{"formula": "Al2PtPd", "sg": "Fm-3m, #225", "xc": "DFT (PBEsol)", "logarithmic average phonon frequency ω_log [meV]": 9.9, "λL (clean limit) [nm]": 32, "ξ0 (clean limit) [nm]": 369, "Fermi-surface variation of the superconducting energy gap Δ [%]": 99, "product λ⟨ω²⟩ of EPC constant and mean square phonon frequency [meV²]": 139}
{"formula": "LaLuCd2", "sg": "Fm-3m", "xc": "DFT (PBEsol)", "logarithmic average phonon frequency ω_log [meV]": 7.2, "λL (clean limit) [nm]": 78, "ξ0 (clean limit) [nm]": 107, "Fermi-surface variation of the superconducting energy gap Δ [%]": 76, "product λ⟨ω²⟩ of EPC constant and mean square phonon frequency [meV²]": 63}
{"formula": "RhCd2", "sg": "P4/mmm", "xc": "DFT (PBEsol)", "logarithmic average phonon frequency ω_log [meV]": 10.9, "product λ⟨ω²⟩ of EPC constant and mean square phonon frequency [meV²]": 28}
{"formula": "AgLiB2", "sg": "R3m, #160", "xc": "DFT (PBEsol)", "logarithmic average phonon frequency ω_log [meV]": 43.2, "λL (clean limit) [nm]": 51, "ξ0 (clean limit) [nm]": 38, "Fermi-surface variation of the superconducting energy gap Δ [%]": 167, "product λ⟨ω²⟩ of EPC constant and mean square phonon frequency [meV²]": 2631}
{"formula": "PbAu3AcRa", "sg": "P3m1, #156", "xc": "DFT (PBEsol)", "logarithmic average phonon frequency ω_log [meV]": 4.8, "λL (clean limit) [nm]": 94, "ξ0 (clean limit) [nm]": 2361, "product λ⟨ω²⟩ of EPC constant and mean square phonon frequency [meV²]": 19}
{"formula": "SnNb2Ta", "sg": "P42/mmc, #131", "xc": "DFT (PBEsol)", "logarithmic average phonon frequency ω_log [meV]": 12.1, "λL (clean limit) [nm]": 86, "ξ0 (clean limit) [nm]": 9, "Fermi-surface variation of the superconducting energy gap Δ [%]": 41, "product λ⟨ω²⟩ of EPC constant and mean square phonon frequency [meV²]": 319}
{"formula": "LaCo2SiB", "sg": "I4mm", "xc": "DFT (PBEsol)", "logarithmic average phonon frequency ω_log [meV]": 19.2, "product λ⟨ω²⟩ of EPC constant and mean square phonon frequency [meV²]": 210}
{"formula": "RhCaBN", "sg": "P4/nmm, #129", "xc": "DFT (PBEsol)", "logarithmic average phonon frequency ω_log [meV]": 19.6, "λL (clean limit) [nm]": 50, "ξ0 (clean limit) [nm]": 754, "Fermi-surface variation of the superconducting energy gap Δ [%]": 102, "product λ⟨ω²⟩ of EPC constant and mean square phonon frequency [meV²]": 399}
{"formula": "Ti2NbB2", "sg": "P4/mbm", "xc": "DFT (PBEsol)", "logarithmic average phonon frequency ω_log [meV]": 29.6, "λL (clean limit) [nm]": 53, "ξ0 (clean limit) [nm]": 90, "Fermi-surface variation of the superconducting energy gap Δ [%]": 42, "product λ⟨ω²⟩ of EPC constant and mean square phonon frequency [meV²]": 718}
{"formula": "Ag2Zr3Yb", "sg": "P4/mmm, #123", "xc": "DFT (PBEsol)", "logarithmic average phonon frequency ω_log [meV]": 10.6, "λL (clean limit) [nm]": 71, "ξ0 (clean limit) [nm]": 156, "Fermi-surface variation of the superconducting energy gap Δ [%]": 114, "product λ⟨ω²⟩ of EPC constant and mean square phonon frequency [meV²]": 112}
{"formula": "TcP", "sg": "Pnma", "xc": "DFT (PBEsol)", "logarithmic average phonon frequency ω_log [meV]": 24.4, "λL (clean limit) [nm]": 71, "ξ0 (clean limit) [nm]": 95, "Fermi-surface variation of the superconducting energy gap Δ [%]": 57, "product λ⟨ω²⟩ of EPC constant and mean square phonon frequency [meV²]": 463}
{"formula": "CsCl-type CaPd", "sg": "Pm-3m", "xc": "DFT (PBEsol)", "logarithmic average phonon frequency ω_log [meV]": 8.9, "product λ⟨ω²⟩ of EPC constant and mean square phonon frequency [meV²]": 28}
{"formula": "HgMg2Ra3", "sg": "P4/mmm, #123", "xc": "DFT (PBEsol)", "logarithmic average phonon frequency ω_log [meV]": 6.8, "product λ⟨ω²⟩ of EPC constant and mean square phonon frequency [meV²]": 34}
{"formula": "LaIrGe", "sg": "I41md", "xc": "DFT (PBEsol)", "logarithmic average phonon frequency ω_log [meV]": 7.6, "λL (clean limit) [nm]": 109, "ξ0 (clean limit) [nm]": 128, "Fermi-surface variation of the superconducting energy gap Δ [%]": 66, "product λ⟨ω²⟩ of EPC constant and mean square phonon frequency [meV²]": 69}
{"formula": "Ti4NbC4N", "sg": "R-3m", "xc": "DFT (PBEsol)", "logarithmic average phonon frequency ω_log [meV]": 43.2, "λL (clean limit) [nm]": 46, "ξ0 (clean limit) [nm]": 519, "Fermi-surface variation of the superconducting energy gap Δ [%]": 41, "product λ⟨ω²⟩ of EPC constant and mean square phonon frequency [meV²]": 1182}
{"formula": "Os3ReSc2", "sg": "P63/mmc, #194", "xc": "DFT (PBEsol)", "logarithmic average phonon frequency ω_log [meV]": 14.2, "λL (clean limit) [nm]": 68, "ξ0 (clean limit) [nm]": 17, "Fermi-surface variation of the superconducting energy gap Δ [%]": 34, "product λ⟨ω²⟩ of EPC constant and mean square phonon frequency [meV²]": 278}
{"formula": "GaBr", "sg": "P-3m1", "xc": "DFT (PBEsol)", "logarithmic average phonon frequency ω_log [meV]": 3.5, "λL (clean limit) [nm]": 72, "ξ0 (clean limit) [nm]": 429, "Fermi-surface variation of the superconducting energy gap Δ [%]": 25, "product λ⟨ω²⟩ of EPC constant and mean square phonon frequency [meV²]": 72}
{"formula": "ordered Hf0.75Zr0.25N", "sg": "Pm-3m, #221", "xc": "DFT (PBEsol)", "logarithmic average phonon frequency ω_log [meV]": 27.4, "λL (clean limit) [nm]": 28, "ξ0 (clean limit) [nm]": 129, "Fermi-surface variation of the superconducting energy gap Δ [%]": 46, "product λ⟨ω²⟩ of EPC constant and mean square phonon frequency [meV²]": 1080}
{"formula": "Sn2NaSb2", "sg": "R-3m, #166", "xc": "DFT (PBEsol)", "logarithmic average phonon frequency ω_log [meV]": 6.1, "λL (clean limit) [nm]": 84, "ξ0 (clean limit) [nm]": 159, "Fermi-surface variation of the superconducting energy gap Δ [%]": 33, "product λ⟨ω²⟩ of EPC constant and mean square phonon frequency [meV²]": 68}
{"formula": "AcLa4", "sg": "R-3m, #166", "xc": "DFT (PBEsol)", "logarithmic average phonon frequency ω_log [meV]": 6.4, "λL (clean limit) [nm]": 69, "ξ0 (clean limit) [nm]": 10, "Fermi-surface variation of the superconducting energy gap Δ [%]": 13, "product λ⟨ω²⟩ of EPC constant and mean square phonon frequency [meV²]": 105}
{"formula": "IrMoTi2", "sg": "Fm-3m, #225", "xc": "DFT (PBEsol)", "logarithmic average phonon frequency ω_log [meV]": 22.8, "λL (clean limit) [nm]": 41, "ξ0 (clean limit) [nm]": 215, "Fermi-surface variation of the superconducting energy gap Δ [%]": 58, "product λ⟨ω²⟩ of EPC constant and mean square phonon frequency [meV²]": 326}
{"formula": "BeCuLi4Ge2", "sg": "P-6m2, #187", "xc": "DFT (PBEsol)", "logarithmic average phonon frequency ω_log [meV]": 14.4, "product λ⟨ω²⟩ of EPC constant and mean square phonon frequency [meV²]": 277}
{"formula": "Zn2PtPdBa", "sg": "I4mm, #107", "xc": "DFT (PBEsol)", "logarithmic average phonon frequency ω_log [meV]": 9.0, "product λ⟨ω²⟩ of EPC constant and mean square phonon frequency [meV²]": 42}
{"formula": "Pd2Ba3", "sg": "R-3m, #166", "xc": "DFT (PBEsol)", "logarithmic average phonon frequency ω_log [meV]": 5.9, "product λ⟨ω²⟩ of EPC constant and mean square phonon frequency [meV²]": 7}
{"formula": "Al2Zn", "sg": "P-3m1, #164", "xc": "DFT (PBEsol)", "logarithmic average phonon frequency ω_log [meV]": 18.5, "λL (clean limit) [nm]": 21, "ξ0 (clean limit) [nm]": 1295, "Fermi-surface variation of the superconducting energy gap Δ [%]": 28, "product λ⟨ω²⟩ of EPC constant and mean square phonon frequency [meV²]": 283}
{"formula": "BaCd2", "sg": "Imma", "xc": "DFT (PBEsol)", "logarithmic average phonon frequency ω_log [meV]": 6.3, "product λ⟨ω²⟩ of EPC constant and mean square phonon frequency [meV²]": 21}
{"formula": "Ti3Ta2Sb", "sg": "P4/mmm", "xc": "DFT (PBEsol)", "logarithmic average phonon frequency ω_log [meV]": 15.3, "λL (clean limit) [nm]": 63, "ξ0 (clean limit) [nm]": 59, "Fermi-surface variation of the superconducting energy gap Δ [%]": 61, "product λ⟨ω²⟩ of EPC constant and mean square phonon frequency [meV²]": 241}
{"formula": "B2 PdLi", "xc": "DFT (PBEsol)", "logarithmic average phonon frequency ω_log [meV]": 12.3, "product λ⟨ω²⟩ of EPC constant and mean square phonon frequency [meV²]": 77}
{"formula": "CaPt", "sg": "P63/mmc", "xc": "DFT (PBEsol)", "logarithmic average phonon frequency ω_log [meV]": 9.8, "product λ⟨ω²⟩ of EPC constant and mean square phonon frequency [meV²]": 29}
{"formula": "ZnTiHf", "sg": "I4mm, #107", "xc": "DFT (PBEsol)", "logarithmic average phonon frequency ω_log [meV]": 12.8, "λL (clean limit) [nm]": 63, "ξ0 (clean limit) [nm]": 136, "Fermi-surface variation of the superconducting energy gap Δ [%]": 35, "product λ⟨ω²⟩ of EPC constant and mean square phonon frequency [meV²]": 186}
{"formula": "ThAu2Si2", "sg": "I4/mmm", "xc": "DFT (PBEsol)", "logarithmic average phonon frequency ω_log [meV]": 9.6, "λL (clean limit) [nm]": 56, "ξ0 (clean limit) [nm]": 2350, "product λ⟨ω²⟩ of EPC constant and mean square phonon frequency [meV²]": 123}
{"formula": "Pd2Tc3Li", "sg": "P-6m2, #187", "xc": "DFT (PBEsol)", "logarithmic average phonon frequency ω_log [meV]": 18.5, "λL (clean limit) [nm]": 46, "ξ0 (clean limit) [nm]": 33, "Fermi-surface variation of the superconducting energy gap Δ [%]": 72, "product λ⟨ω²⟩ of EPC constant and mean square phonon frequency [meV²]": 347, "clean-limit depairing current density [MA/cm²]": 144}